Computed values

When a dangling bond of Si3≡C• type near the SiO₂/4H-SiC(112̄0) interface (0.9 Å into the 4H-SiC from interface 2) is calculated with HSE06 (remark: one site in one model; one charge is only metastable; this method failed its lab check), the optical charge-transition level from charge +1 to 0, relative to the 4H-SiC VBM is 0.35 eV, the lattice relaxation energy following the vertical +1 → 0 transition is 0.45 eV and the configuration-coordinate difference ΔQ between the +1 and 0 charge states is 1.3 amu^½ Å.